According to optB88-vdW, iron platinum (FePt) (space group Pmma, orthorhombic) has a magnetic moment of 0.00 μB per atom. In the lab, FePt (L1_0, P4/mmm) shows a saturation moment per atom of 1.7 μB (approximate value, magnetometry).
At the r2SCAN meta-GGA level, AuCu$_{5}$ (space group Pmmn, orthorhombic) (uniaxial strain ∥ [001]: -1.5%) shows a longest distance from Au to its first shell of neighbours of 2.645 Å and a mean transverse strain of 0.504 %.
At the rev-vdW-DF2 level, Br$_{3}$GeH$_{4}$N (space group R3, rhombohedral) (in the unit cell of H$_{4}$GeNCl$_{3}$) (remark: doubtful: it relaxed to a cell whose proportions differ from the given one's by over 8%) shows a median energy of the optical transitions of 3.507 eV.
At the DFT (PBEsol) level, H$_{5}$InNa$_{2}$ (space group P4/mmm, tetragonal) (remark: doubtful) shows a mean electronic relative permittivity of 3.873 and a long-wavelength refractive index (mean over directions) of 1.968.
At the r2SCAN meta-GGA level, Mo$_{4}$Nb$_{3}$Ru (space group P4/mmm, tetragonal) shows a bulk modulus of 238 GPa.
According to PET-OMAD-S (machine-learned potential), dimagnesium titanate (Mg$_{2}$TiO$_{4}$) (space group Imma, orthorhombic) ((010) biaxial strain, ε = -2.4%) has a volume of 10.4 Å³ per atom.
According to r²SCAN+D3(BJ)-ATM, Ti2W10Al3Cu (space group Fmm2) (+4.5% biaxial strain in the (001) plane) has a density of states within about 0.4 eV of the Fermi level of 0.733 states/eV per atom, an energy relative to the unstrained cell of 88.84 meV/atom and a mean in-plane stress, positive in tension of 19.29 GPa.
According to r2SCAN meta-GGA, Sc$_{3}$Zn (space group Pm$\bar{3}$m, cubic) has a calculated band gap of 0.00 eV.